CaZn$_{2}$P$_{2}$ (P$\bar{3}$m1, no. 164) by G0W0 from r2SCAN (with r2SCAN's spin-orbit coupling added) -> calculated G0W0+SOC direct band gap 2.05 eV, calculated ΔE$_{g}$ (direct minus fundamental, SOC-corrected G0W0) 0.31 eV
Ag2SiO3 (P212121) by G0W0 from r2SCAN (with r2SCAN's spin-orbit coupling added) -> calculated G0W0+SOC direct band gap 2.34 eV, calculated ΔE$_{g}$ (direct minus fundamental, SOC-corrected G0W0) 0.00 eV
MgAl$_{2}$GeN$_{4}$ (Pmn2$_{1}$, no. 31) by G0W0 from r2SCAN (with r2SCAN's spin-orbit coupling added) -> calculated G0W0+SOC direct band gap 5.48 eV, calculated ΔE$_{g}$ (direct minus fundamental, SOC-corrected G0W0) 0.00 eV
ordered ZnTe$_{0.8}$Se$_{0.2}$ (P3m1, no. 156) by G0W0 from r2SCAN (with r2SCAN's spin-orbit coupling added) -> calculated G0W0+SOC direct band gap 1.50 eV, calculated ΔE$_{g}$ (direct minus fundamental, SOC-corrected G0W0) 0.00 eV
BaSrZr$_{2}$O$_{6}$ (Cmmm, no. 65) by G0W0 from r2SCAN (with r2SCAN's spin-orbit coupling added) -> calculated G0W0+SOC direct band gap 5.51 eV, calculated ΔE$_{g}$ (direct minus fundamental, SOC-corrected G0W0) 0.28 eV
Ca3Al2N4 (C2/c) by G0W0 from r2SCAN -> calculated G0W0+SOC direct band gap 4.43 eV, calculated ΔE$_{g}$ (direct minus fundamental, SOC-corrected G0W0) 0.00 eV
Rb$_{2}$Te$_{5}$ (C2/m, no. 12) by G0W0 from r2SCAN (with r2SCAN's spin-orbit coupling added) -> calculated G0W0+SOC direct band gap 1.28 eV, calculated ΔE$_{g}$ (direct minus fundamental, SOC-corrected G0W0) 0.29 eV
Mg$_{2}$CdTe$_{3}$ (Cc, no. 9) by G0W0 from r2SCAN (with r2SCAN's spin-orbit coupling added) -> calculated G0W0+SOC direct band gap 2.97 eV, calculated ΔE$_{g}$ (direct minus fundamental, SOC-corrected G0W0) 0.00 eV
InGeSe (R$\bar{3}$m, no. 166) by G0W0 from r2SCAN (with r2SCAN's spin-orbit coupling added) -> calculated G0W0+SOC direct band gap 0.78 eV, calculated ΔE$_{g}$ (direct minus fundamental, SOC-corrected G0W0) 0.00 eV
ReAlGe (P4/nmm, no. 129) by G0W0 from r2SCAN (with r2SCAN's spin-orbit coupling added) -> calculated G0W0+SOC direct band gap 0.80 eV, calculated ΔE$_{g}$ (direct minus fundamental, SOC-corrected G0W0) 0.37 eV
Li$_{4}$CaP$_{2}$ (R$\bar{3}$m, no. 166) by G0W0 from r2SCAN -> calculated G0W0+SOC direct band gap 3.21 eV, calculated ΔE$_{g}$ (direct minus fundamental, SOC-corrected G0W0) 0.94 eV
lithium scandium oxide (I4$_{1}$/amd, no. 141) by G0W0 from r2SCAN -> calculated G0W0+SOC direct band gap 6.78 eV, calculated ΔE$_{g}$ (direct minus fundamental, SOC-corrected G0W0) 0.00 eV
AgMg$_{2}$GaS$_{4}$ (I$\bar{4}$2m, no. 121) by G0W0 from r2SCAN (with r2SCAN's spin-orbit coupling added) -> calculated G0W0+SOC direct band gap 3.81 eV, calculated ΔE$_{g}$ (direct minus fundamental, SOC-corrected G0W0) 0.10 eV
ordered In$_{0.5}$Al$_{0.5}$P (P$\bar{4}$m2, no. 115) by G0W0 from r2SCAN (with r2SCAN's spin-orbit coupling added) -> calculated G0W0+SOC direct band gap 2.60 eV, calculated ΔE$_{g}$ (direct minus fundamental, SOC-corrected G0W0) 0.20 eV
zircon lutetium vanadate by G0W0 from r2SCAN (with r2SCAN's spin-orbit coupling added) -> calculated G0W0+SOC direct band gap 5.15 eV, calculated ΔE$_{g}$ (direct minus fundamental, SOC-corrected G0W0) 0.00 eV
KTlO$_{2}$ (R$\bar{3}$m, no. 166) by G0W0 from r2SCAN (with r2SCAN's spin-orbit coupling added) -> calculated G0W0+SOC direct band gap 2.32 eV, calculated ΔE$_{g}$ (direct minus fundamental, SOC-corrected G0W0) 0.13 eV